Simulation summary

Task: estimate the PBE0-D3(BJ)/SMD//B3LYP-D4 result for the aqueous cleavage of the Si-Si bond of Si(SiH3)F2-SiH3 (a cluster model of silicon) by H3PO4 (3 further explicit waters, etchant at 1 mol/L, associative path) (remark: this method missed its lab check).
Answer: largest free energy barrier at 25 °C measured from the reactants or any preceding minimum 87.8 kJ mol⁻¹ and per-bond log10 TST rate (rate in s⁻¹) for 1 M etchant at T = 25 °C -2.6

Q: What does ωB97M-V/SMD//B3LYP-D4 give for HF-induced splitting of Hf(OH)3-OHf(OH)3 (HfO2 model cluster) at its Hf–O bond with H3O⁺ as co-reactant under aqueous conditions (3 further explicit waters, etchant at 1 mol/L, its parts already together, a path on which the metal first binds the new group) (remark: this method missed its lab check; the metal has fewer neighbors than in many solids, so may react far more easily than its film; the metal may hold too few waters; ωB97M-V's barriers on metals are below measured ones; forms with a further bridge, which can be much lower, were left out)?
A: The largest free energy barrier at 25 °C measured from the reactants or any preceding minimum is 67.5 kJ mol⁻¹ and the decadic logarithm of the Eyring–Polanyi rate per bond in s⁻¹ at 25 °C with the pre-formed etchant complex at 1 mol dm⁻³ is 1.0.

Task: estimate the ωB97M-V/SMD//B3LYP-D4 result for the reaction of the H2PO4⁻ anion with Ga(OH)2(H2O)–NHGa(OH)2(H2O) (model compound for GaN) that cleaves the Ga–N linkage in water (3 further explicit waters, etchant at 1 mol/L, a path on which the metal first binds the new group) (remark: this method missed its lab check; the metal has fewer neighbors than in many solids, so may react far more easily than its film; the metal may hold too few waters; ωB97M-V's barriers on metals are below measured ones; forms with a further bridge, which can be much lower, were left out).
Answer: largest free energy barrier at 25 °C measured from the reactants or any preceding minimum 56.9 kJ mol⁻¹ and per-bond log10 TST rate (rate in s⁻¹) for 1 M etchant at T = 25 °C 2.8

Task: estimate the ωB97M-V/SMD//B3LYP-D4 result for Ge-O bond breaking by H2O in the water-solvated GeCl(OH)2-OGeH3 cluster model of GeO2 (3 further explicit waters, in pure water, associative path) (remark: this method missed its lab check).
Answer: largest free energy barrier at 25 °C measured from the reactants or any preceding minimum 28.2 kJ mol⁻¹ and base-10 logarithm of the per-bond Eyring rate (s⁻¹) in neat water at 25 °C 7.8

Q: What does ωB97M-V/C-PCM//B3LYP-D4 give for aqueous Ge-Si scission with F⁻ as the etching species (Ge(SiH3)(OH)2-SiH3 cluster for SiGe) (no further explicit waters, etchant at 1 mol/L, associative path) (remark: this method missed its lab check; with so few waters the separated reactants lie too high, so the etchant seems too reactive; ωB97M-V's barriers for Ge and SiGe are far above those from measured etch rates)?
A: The largest free energy barrier at 25 °C measured from the reactants or any preceding minimum is 82.0 kJ mol⁻¹ and the per-bond log10 TST rate (rate in s⁻¹) for 1 M etchant at T = 25 °C is -1.6.

Q: What does ωB97M-V/SMD//B3LYP-D4 give for the aqueous cleavage of the Ge-Si bond of Ge(SiH3)(OH)2-SiH3 (a cluster model of SiGe) by HF2⁻ (2 further explicit waters, etchant at 1 mol/L, associative path) (remark: this method missed its lab check; ωB97M-V's barriers for Ge and SiGe are far above those from measured etch rates)?
A: The largest free energy barrier at 25 °C measured from the reactants or any preceding minimum is 132.0 kJ mol⁻¹, the per-bond log10 TST rate (rate in s⁻¹) for 1 M etchant at T = 25 °C is -10.3 and the dilute-limit log k at 25 °C (k = second-order Eyring rate constant per bond in M⁻¹ s⁻¹) is -10.3.

Q: What does LC-ωPBE-D3(BJ)/SMD//B3LYP-D4 give for Si-H bond oxidation by H2O2 in water (SiGe cluster model Si(GeH3)F2-H) (3 further explicit waters, etchant at 1 mol/L, multistep oxidation) (remark: this method missed its lab check)?
A: The largest free energy barrier at 25 °C measured from the reactants or any preceding minimum is 112.5 kJ mol⁻¹ and the per-bond log10 TST rate (rate in s⁻¹) for 1 M etchant at T = 25 °C is -6.9.

Q: What does ωB97M-V/C-PCM//B3LYP-D4 give for Ge-H hydrolysis of Ge(GeH3)(OH)2-H by H2O (Ge cluster model, aqueous) (3 further explicit waters, in pure water, an alternative to the lowest path found, direct path with no adduct) (remark: this method missed its lab check; ωB97M-V's barriers for Ge and SiGe are far above those from measured etch rates)?
A: The largest free energy barrier at 25 °C measured from the reactants or any preceding minimum is 152.9 kJ mol⁻¹.

Task: estimate the LC-ωPBE-D3(BJ)/SMD//B3LYP-D4 result for the aqueous cleavage of the Si-N bond of Si(NH2)2(OH)-NHSiH3 (a cluster model of silicon nitride) by HO2⁻ (keeping its O-O bond) (3 further explicit waters, etchant at 1 mol/L, associative path) (remark: this method missed its lab check; ωB97M-V's Si-N barriers are far below those from measured etch rates).
Answer: largest free energy barrier at 25 °C measured from the reactants or any preceding minimum 49.6 kJ mol⁻¹ and per-bond log10 TST rate (rate in s⁻¹) for 1 M etchant at T = 25 °C 4.1

Task: estimate the ωB97M-V/C-PCM//B3LYP-D4 result for Si–N scission by OH⁻(aq) in SiH(NH2)2-NHSiH3 (H-rich nitride/polysilazane cluster model) (3 further explicit waters, etchant at 1 mol/L, an alternative to the lowest path found, associative path) (remark: this method missed its lab check; ωB97M-V's Si-N barriers are far below those from measured etch rates).
Answer: largest free energy barrier at 25 °C measured from the reactants or any preceding minimum 64.7 kJ mol⁻¹

Task: estimate the LC-ωPBE-D3(BJ)/SMD//B3LYP-D4 result for the aqueous reaction Ti(OH)3-OSi(OH)3 + F⁻ (Ti–O cleavage, Ti silicate cluster model) (3 further explicit waters, etchant at 1 mol/L, a path on which the metal first binds the new group) (remark: this method missed its lab check; the metal has fewer neighbors than in many solids, so may react far more easily than its film; the metal may hold too few waters; ωB97M-V's barriers on metals are below measured ones; forms with a further bridge, which can be much lower, were left out).
Answer: largest free energy barrier at 25 °C measured from the reactants or any preceding minimum 44.6 kJ mol⁻¹ and per-bond log10 TST rate (rate in s⁻¹) for 1 M etchant at T = 25 °C 5.0

Task: estimate the LC-ωPBE-D3(BJ)/SMD//B3LYP-D4 result for Si–C bond cleavage in the SiC or SiCO cluster model Si(CH2SiH3)F2-CH2SiH3 by F⁻ in aqueous solution (3 further explicit waters, etchant at 1 mol/L, associative path) (remark: this method missed its lab check; B3LYP-D4 and ωB97M-V disagree, so the saddle may be misplaced).
Answer: largest free energy barrier at 25 °C measured from the reactants or any preceding minimum 174.8 kJ mol⁻¹ and per-bond log10 TST rate (rate in s⁻¹) for 1 M etchant at T = 25 °C -17.8

Q: What does LC-ωPBE-D3(BJ)/SMD//B3LYP-D4 give for the aqueous MoO2(OH)-OMoO2OH + NH3 reaction (Mo–O cleavage, MoO3 cluster model) (3 further explicit waters, etchant at 1 mol/L, a path on which the metal first binds the new group) (remark: this method missed its lab check; the metal has fewer neighbors than in many solids, so may react far more easily than its film; the metal may hold too few waters; ωB97M-V's barriers on metals are below measured ones; forms with a further bridge, which can be much lower, were left out)?
A: The largest free energy barrier at 25 °C measured from the reactants or any preceding minimum is 71.8 kJ mol⁻¹ and the per-bond log10 TST rate (rate in s⁻¹) for 1 M etchant at T = 25 °C is 0.2.

Task: estimate the r2SCAN-D4/SMD//B3LYP-D4 result for the aqueous cleavage of the Si-O bond of SiH2(OSiH3)-OSiH3 (a cluster model of hydrogen silsesquioxane) by HF2⁻ (3 further explicit waters, etchant at 1 mol/L, associative path) (remark: this method missed its lab check).
Answer: largest free energy barrier at 25 °C measured from the reactants or any preceding minimum 45.7 kJ mol⁻¹ and per-bond log10 TST rate (rate in s⁻¹) for 1 M etchant at T = 25 °C 4.8

Q: What does PBE0-D3(BJ)/SMD//B3LYP-D4 give for Si–N bond cleavage by HF together with H3O⁺ in the silicon nitride cluster model Si(NHSiH3)(NH2)2-NHSiH3 in aqueous solution (3 further explicit waters, etchant at 1 mol/L, its parts already together, associative path) (remark: this method missed its lab check; probably overstates the barrier, as another protonated group would leave first; ωB97M-V's Si-N barriers are far below those from measured etch rates)?
A: The largest free energy barrier at 25 °C measured from the reactants or any preceding minimum is 50.7 kJ mol⁻¹ and the decadic logarithm of the Eyring–Polanyi rate per bond in s⁻¹ at 25 °C with the pre-formed etchant complex at 1 mol dm⁻³ is 3.9.

Task: estimate the LC-ωPBE-D3(BJ)/SMD//B3LYP-D4 result for the GeH(GeH3)2-H + HO2⁻ reaction (aqueous Ge–H oxidation, Ge cluster model) (4 further explicit waters, etchant at 1 mol/L, one-step oxidation) (remark: this method missed its lab check; B3LYP-D4 and ωB97M-V disagree, so the saddle may be misplaced; ωB97M-V's barriers for Ge and SiGe are far above those from measured etch rates).
Answer: largest free energy barrier at 25 °C measured from the reactants or any preceding minimum 153.9 kJ mol⁻¹ and per-bond log10 TST rate (rate in s⁻¹) for 1 M etchant at T = 25 °C -14.2

Q: What does ωB97M-V/SMD//B3LYP-D4 give for the aqueous oxidation of the Si-As bond of SiH2(OH)-AsH2 (a cluster model of arsenic-doped silicon) by HO2⁻ (3 further explicit waters, etchant at 1 mol/L, multistep oxidation) (remark: this method missed its lab check)?
A: The largest free energy barrier at 25 °C measured from the reactants or any preceding minimum is 37.3 kJ mol⁻¹, the per-bond log10 TST rate (rate in s⁻¹) for 1 M etchant at T = 25 °C is 6.3 and the dilute-limit log k at 25 °C (k = second-order Eyring rate constant per bond in M⁻¹ s⁻¹) is 8.1.

Q: What does LC-ωPBE-D3(BJ)/SMD//B3LYP-D4 give for the oxidation of the Si–H bond in the silicon cluster model Si(SiH3)(OH)2–H by aqueous H2O2 (3 further explicit waters, etchant at 1 mol/L, multistep oxidation) (remark: this method missed its lab check)?
A: The largest free energy barrier at 25 °C measured from the reactants or any preceding minimum is 140.8 kJ mol⁻¹ and the per-bond log10 TST rate (rate in s⁻¹) for 1 M etchant at T = 25 °C is -11.9.

Task: estimate the DLPNO-CCSD(T)/CBS//B3LYP-D4 plus ωB97M-V/SMD solvation result for the aqueous B(OH)2-NHSiH3 + HF reaction (B–N cleavage, SiBN cluster model) (3 further explicit waters, etchant at 1 mol/L, associative path) (remark: this method missed its lab check).
Answer: largest free energy barrier at 25 °C measured from the reactants or any preceding minimum 82.3 kJ mol⁻¹ and per-bond log10 TST rate (rate in s⁻¹) for 1 M etchant at T = 25 °C -1.6

Q: What does LC-ωPBE-D3(BJ)/SMD//B3LYP-D4 give for the cleavage by aqueous OH⁻ of the P–O bond in the PSG cluster model PO(OH)2-OSi(OH)3 (3 further explicit waters, etchant at 1 mol/L, direct path with no adduct) (remark: this method missed its lab check)?
A: The largest free energy barrier at 25 °C measured from the reactants or any preceding minimum is 138.3 kJ mol⁻¹ and the per-bond log10 TST rate (rate in s⁻¹) for 1 M etchant at T = 25 °C is -11.4.

Task: estimate the PBE0-D3(BJ)/SMD//B3LYP-D4 result for the aqueous cleavage of the Si-N bond of Si(NHSiH3)2F-NHSiH3 (a cluster model of silicon nitride) by H3PO4 with H3O⁺ (3 further explicit waters, etchant at 1 mol/L, its parts already together, an alternative to the lowest path found, associative path) (remark: this method missed its lab check; ωB97M-V's Si-N barriers are far below those from measured etch rates).
Answer: largest free energy barrier at 25 °C measured from the reactants or any preceding minimum 34.6 kJ mol⁻¹

Q: What does PBE0-D3(BJ)/SMD//B3LYP-D4 give for the aqueous cleavage of the Si-N bond of Si(OPO(OH)2)(OH)2-NHSiH3 (a cluster model of nitride in phosphoric acid) by water (helped by H3PO4) (3 further explicit waters, etchant at 1 mol/L, associative path) (remark: this method missed its lab check; ωB97M-V's Si-N barriers are far below those from measured etch rates)?
A: The largest free energy barrier at 25 °C measured from the reactants or any preceding minimum is 26.4 kJ mol⁻¹ and the per-bond log10 TST rate (rate in s⁻¹) for 1 M etchant at T = 25 °C is 8.2.

Q: What does ωB97M-V/C-PCM//B3LYP-D4 give for the aqueous Al(OH)2(H2O)-NHAl(OH)2(H2O) + H3PO4 reaction (Al–N cleavage, AlN cluster model) (3 further explicit waters, etchant at 1 mol/L, a path on which the metal first binds the new group) (remark: this method missed its lab check; the metal has fewer neighbors than in many solids, so may react far more easily than its film; the metal may hold too few waters; ωB97M-V's barriers on metals are below measured ones; forms with a further bridge, which can be much lower, were left out)?
A: The largest free energy barrier at 25 °C measured from the reactants or any preceding minimum is 50.4 kJ mol⁻¹ and the per-bond log10 TST rate (rate in s⁻¹) for 1 M etchant at T = 25 °C is 4.0.

Task: estimate the PBE0-D3(BJ)/SMD//B3LYP-D4 result for the aqueous cleavage of the Si-O bond of SiH-O at a corner of the cage Si4O6, whose other corners bear H (a cluster model of hydrogen silsesquioxane) by HF2⁻ (3 further explicit waters, etchant at 1 mol/L, associative path) (remark: this method missed its lab check; rough, as its top isn't a saddle).
Answer: largest free energy barrier at 25 °C measured from the reactants or any preceding minimum 33.0 kJ mol⁻¹ and per-bond log10 TST rate (rate in s⁻¹) for 1 M etchant at T = 25 °C 7.0

Q: What does PBE0-D3(BJ)/SMD//B3LYP-D4 give for the aqueous cleavage of the Hf-O bond of HfF3-OSi(OH)3 (a cluster model of a silicate of Hf) by acid hydrolysis with H3O⁺ (3 further explicit waters, etchant at 1 mol/L, hydrolysis) (remark: this method missed its lab check; the metal has fewer neighbors than in many solids, so may react far more easily than its film; the metal may hold too few waters; ωB97M-V's barriers on metals are below measured ones; forms with a further bridge, which can be much lower, were left out)?
A: The largest free energy barrier at 25 °C measured from the reactants or any preceding minimum is 36.2 kJ mol⁻¹ and the per-bond log10 TST rate (rate in s⁻¹) for 1 M etchant at T = 25 °C is 6.5.

Task: estimate the LC-ωPBE-D3(BJ)/SMD//B3LYP-D4 result for the breaking of the In-O bond in [In(OH)3-OSi(OH)3]⁻ (a model cluster for indium silicate) by HCl in aqueous solution (3 further explicit waters, etchant at 1 mol/L, its parts already together, an alternative to the lowest path found, a path on which the metal first binds the new group) (remark: this method missed its lab check; the metal has fewer neighbors than in many solids, so may react far more easily than its film; the metal may hold too few waters; ωB97M-V's barriers on metals are below measured ones; forms with a further bridge, which can be much lower, were left out).
Answer: largest free energy barrier at 25 °C measured from the reactants or any preceding minimum 36.3 kJ mol⁻¹

Task: estimate the LC-ωPBE-D3(BJ)/SMD//B3LYP-D4 result for the wet-chemical oxidation of the Ge-Ge bond in a GeH2(OH)-GeH3 cluster representing germanium by aqueous PAA (peracetic acid) (3 further explicit waters, etchant at 1 mol/L, multistep oxidation) (remark: this method missed its lab check; B3LYP-D4 and ωB97M-V disagree, so the saddle may be misplaced; ωB97M-V's barriers for Ge and SiGe are far above those from measured etch rates).
Answer: largest free energy barrier at 25 °C measured from the reactants or any preceding minimum 135.2 kJ mol⁻¹ and per-bond log10 TST rate (rate in s⁻¹) for 1 M etchant at T = 25 °C -10.9

Task: estimate the PBE0-D3(BJ)/SMD//B3LYP-D4 result for the aqueous oxidation of the Si-Si bond of Si(SiH3)(SnH3)(OH)-SiH3 (a cluster model of SiGeSn) by peracetic acid (3 further explicit waters, etchant at 1 mol/L, multistep oxidation) (remark: this method missed its lab check).
Answer: largest free energy barrier at 25 °C measured from the reactants or any preceding minimum 69.1 kJ mol⁻¹ and per-bond log10 TST rate (rate in s⁻¹) for 1 M etchant at T = 25 °C 0.7

Task: estimate the r2SCAN-D4/SMD//B3LYP-D4 result for the scission of the Si-N bond of Si(NH2)3-NHSiF3 (a Si3N4 model cluster) by OH⁻ in aqueous solution (3 further explicit waters, etchant at 1 mol/L, associative path) (remark: this method missed its lab check; ωB97M-V's Si-N barriers are far below those from measured etch rates).
Answer: largest free energy barrier at 25 °C measured from the reactants or any preceding minimum 61.8 kJ mol⁻¹ and per-bond log10 TST rate (rate in s⁻¹) for 1 M etchant at T = 25 °C 2.0

Q: What does ωB97M-V/SMD//B3LYP-D4 give for the aqueous cleavage of the Si-N bond of SiF3-N(SiH3)2 (a cluster model of silicon nitride) by water (helped by F⁻) (3 further explicit waters, etchant at 1 mol/L, associative path) (remark: this method missed its lab check; ωB97M-V's Si-N barriers are far below those from measured etch rates)?
A: The activation free energy at 25 °C (largest rise from the reactants or any earlier minimum, on or off the pathway) is 67.9 kJ mol⁻¹ and the per-bond log10 TST rate (rate in s⁻¹) for 1 M etchant at T = 25 °C is 0.9.

Task: estimate the ωB97M-V/SMD//B3LYP-D4 result for the reaction of the OH⁻ anion with Ge(SiH3)2(OH)–SiH3 (model compound for SiGe) that cleaves the Ge–Si linkage in water (3 further explicit waters, etchant at 1 mol/L, direct path with no adduct) (remark: this method missed its lab check; ωB97M-V's barriers for Ge and SiGe are far above those from measured etch rates).
Answer: largest free energy barrier at 25 °C measured from the reactants or any preceding minimum 87.4 kJ mol⁻¹, per-bond log10 TST rate (rate in s⁻¹) for 1 M etchant at T = 25 °C -2.5 and dilute-limit log k at 25 °C (k = second-order Eyring rate constant per bond in M⁻¹ s⁻¹) -2.5

Task: estimate the r2SCAN-D4/SMD//B3LYP-D4 result for Si–N scission by OH⁻(aq) in SiH2(NH2)-NHSiH3 (H-rich nitride/polysilazane cluster model) (3 further explicit waters, etchant at 1 mol/L, associative path) (remark: this method missed its lab check; ωB97M-V's Si-N barriers are far below those from measured etch rates).
Answer: largest free energy barrier at 25 °C measured from the reactants or any preceding minimum 44.0 kJ mol⁻¹ and per-bond log10 TST rate (rate in s⁻¹) for 1 M etchant at T = 25 °C 5.1